First-principles data

With r2SCAN, we obtain for Tl4CaO2 (space group P-3m1) a magnetic moment per atom of 0.00 μ_B/atom. Calculations on SnIr4Si2 (space group I4/mcm) with r2SCAN yield a magnetic moment per atom of 0.00 μ_B/atom. With HSE06, we obtain for TcLi4O5 (space group I4/m) a magnetic moment per atom of 0.02 μ_B/atom. With PBEsol, we obtain for Pt3BaP (space group I4mm) a magnetic moment per atom of 0.00 μ_B/atom. With HSE06, we obtain for Zn2As3Br (space group C2/c) a magnetic moment per atom of 0.00 μ_B/atom. With PBEsol, we obtain for Be2ThB2O7 (space group Pmn21) a magnetic moment per atom of 0.00 μ_B/atom. With PBEsol, we obtain for LuLiCs2Br6 (space group P-3m1) a magnetic moment per atom of 0.00 μ_B/atom. Calculations on ScTi2S4Cl3 (space group P-3) with r2SCAN+D4 yield a magnetic moment per atom of 0.00 μ_B/atom. Calculations on ScTe (space group Fm-3m) with r2SCAN+rVV10 yield a magnetic moment per atom of 0.00 μ_B/atom. Calculations on Li2ThCl6 (space group P312) with r2SCAN+rVV10 yield a magnetic moment per atom of 0.00 μ_B/atom. With r2SCAN, we obtain for FeNiBeSi (space group F-43m) a magnetic moment per atom of 0.00 μ_B/atom. Calculations on Sn3BaS4 (space group R3m) with r2SCAN+rVV10 yield a magnetic moment per atom of 0.00 μ_B/atom. Calculations on Ga4Si3O8 (space group P-1) with r2SCAN yield a magnetic moment per atom of 0.00 μ_B/atom. With r2SCAN+rVV10, we obtain for TaAlO4 (space group C2/m) a magnetic moment per atom of 0.00 μ_B/atom. Calculations on Ga2GeI2 (space group P3m1) with r2SCAN+rVV10 yield a magnetic moment per atom of 0.00 μ_B/atom. With r2SCAN, we obtain for MgB2N2 (space group R-3m) a magnetic moment per atom of 0.00 μ_B/atom. With r2SCAN+rVV10, we obtain for NaGeTaO5 (space group C2/c) a magnetic moment per atom of 0.00 μ_B/atom. With r2SCAN, we obtain for SnIn2ZnN4 (space group Pmn21) a magnetic moment per atom of 0.00 μ_B/atom. With r2SCAN+rVV10, we obtain for KCs3HBr5 (space group P4mm) a magnetic moment per atom of 0.00 μ_B/atom. With r2SCAN+rVV10, we obtain for BiPdPo (space group P213) a magnetic moment per atom of 0.00 μ_B/atom. With r2SCAN+rVV10, we obtain for HgSiSe3 (space group C2221) a magnetic moment per atom of 0.00 μ_B/atom. Calculations on ScYS (space group P4/nmm) with r2SCAN yield a magnetic moment per atom of 0.00 μ_B/atom. With r2SCAN, we obtain for BeCuIrMg (space group F-43m) a magnetic moment per atom of 0.00 μ_B/atom. With r2SCAN, we obtain for AlFeIr2 (space group P4/mmm) a magnetic moment per atom of 0.00 μ_B/atom. With HSE06, we obtain for CaGa2O4 (space group Fd-3m) a magnetic moment per atom of 0.00 μ_B/atom. Calculations on CsGeBr3 (space group Cmcm) with r2SCAN+rVV10 yield a magnetic moment per atom of 0.00 μ_B/atom. With r2SCAN, we obtain for RuCa2O4 (space group Cmce) (remark: the magnetic order is undecided) a magnetic moment per atom of 0.29 μ_B/atom. With r2SCAN+D4, we obtain for TaO2(OH) (space group Ima2) a magnetic moment per atom of 0.00 μ_B/atom. With r2SCAN+rVV10, we obtain for SbF3 (space group C2221) a magnetic moment per atom of 0.00 μ_B/atom. With r2SCAN+rVV10, we obtain for CuLa2Sb2 (space group P-4m2) a magnetic moment per atom of 0.00 μ_B/atom. With r2SCAN, we obtain for PtSi2As2 (space group P21) a magnetic moment per atom of 0.00 μ_B/atom. With r2SCAN+rVV10, we obtain for KNa3InBr5 (space group I4mm) a magnetic moment per atom of 0.00 μ_B/atom.